DFT results

Crystal & Symmetry & Functional & max. phonon frequency [cm⁻¹] & Highest Γ-point LO phonon wavenumber [cm⁻¹] & Centroid of the phonon DOS [cm⁻¹] & Debye temperature from the mean phonon frequency [K] & Width of the widest forbidden frequency range between phonon bands [cm⁻¹] & Zero-point energy (ZPE) [meV per atom] \\
\hline
LiHSO4 & P21/c & r2SCAN+rVV10 & 3067 & 3067 & 678 & 1300 & 1598 & 126.0 \\